{"compound": "Cu2ZnPd", "space_group": "Fm-3m, No. 225", "method": "PBEsol", "density of states within about 0.4 eV of the Fermi level [states/eV per atom]": 0.323, "highest zone-centre vibration of the computed cell [cm⁻¹]": 227.9}
{"compound": "TiMn7Ge4", "space_group": "C2/m", "method": "PBEsol", "density of states within about 0.4 eV of the Fermi level [states/eV per atom]": 0.923, "spin polarisation near the Fermi level [%]": -6.42, "shear modulus (Hill average) [GPa]": 46.89, "Young's modulus (Hill average) [GPa]": 128.6, "highest zone-centre vibration of the computed cell [cm⁻¹]": 356.5, "largest spin moment on one atom [μB]": 1.976}
{"compound": "Fe2PbO4", "space_group": "Fd-3m", "method": "WC", "remark": "not the ground state", "density of states within about 0.4 eV of the Fermi level [states/eV per atom]": 0.749, "spin polarisation near the Fermi level [%]": -23.56, "largest spin moment on one atom [μB]": 3.797}
{"compound": "BaSrLa2Zn4Si4", "space_group": "C2/m", "method": "LDA", "density of states within about 0.4 eV of the Fermi level [states/eV per atom]": 0.470}
{"compound": "ZrTa2Rh9", "space_group": "P-3m1, No. 164", "system": "+2% axial strain in the [11-20] direction", "method": "r²SCAN+SOC", "density of states within about 0.4 eV of the Fermi level [states/eV per atom]": 0.652}
{"compound": "Mg4Ga4PN3", "space_group": "I4mm, No. 107", "method": "BEEF-vdW", "density of states within about 0.4 eV of the Fermi level [states/eV per atom]": 0.170}
{"compound": "Ta8MnMo", "space_group": "P-1, No. 2", "method": "LAK", "density of states within about 0.4 eV of the Fermi level [states/eV per atom]": 0.815}
{"compound": "CaZn2GaAl", "space_group": "C2, No. 5", "method": "rVV10", "density of states within about 0.4 eV of the Fermi level [states/eV per atom]": 0.345}
{"compound": "Sn2Cu", "space_group": "I4/mcm, No. 140", "method": "PBEsol", "density of states within about 0.4 eV of the Fermi level [states/eV per atom]": 0.399, "highest zone-centre vibration of the computed cell [cm⁻¹]": 142.7}
{"compound": "Ca3MgRh4N4", "space_group": "I4/mmm, No. 139", "method": "HSEsol", "density of states within about 0.4 eV of the Fermi level [states/eV per atom]": 0.323, "highest zone-centre vibration of the computed cell [cm⁻¹]": 864.0, "energy of mixing from CaRhN and MgRhN in the P4/mmm structure [meV/atom]": 45.58}
{"compound": "PtAu3", "space_group": "P4/mmm", "method": "HSE06", "density of states within about 0.4 eV of the Fermi level [states/eV per atom]": 0.310}
{"compound": "Ti2Au2In3Ga", "space_group": "Fmmm, No. 69", "method": "r²SCAN+SOC", "density of states within about 0.4 eV of the Fermi level [states/eV per atom]": 0.508, "energy of mixing from TiAuIn2 and TiAuGa2 in the P4/mmm structure [meV/atom]": 26.31}
{"compound": "Nb3Ru6InGa2", "space_group": "Immm, No. 71", "method": "optPBE-vdW", "density of states within about 0.4 eV of the Fermi level [states/eV per atom]": 0.207, "energy of mixing from NbRu2Ga and NbRu2In in the Fm-3m structure [meV/atom]": 8.174}
{"compound": "Mg5CdZn4Sn2", "space_group": "I4/mmm, No. 139", "method": "r²SCAN+D3(BJ)", "density of states within about 0.4 eV of the Fermi level [states/eV per atom]": 0.315}
{"compound": "spinel MgTi2O4", "system": "(110)-plane biaxial strain: +3%, cell clamped out of plane", "method": "GFN1-xTB (tight binding)", "density of states within about 0.4 eV of the Fermi level [states/eV per atom]": 1.227, "energy relative to the unstrained cell [meV/atom]": 14.29, "mean in-plane stress, positive in tension [GPa]": 7.156}
{"compound": "TiAg", "space_group": "P-6m2, No. 187", "system": "(3,3) superlattice", "method": "LDA", "density of states within about 0.4 eV of the Fermi level [states/eV per atom]": 0.844}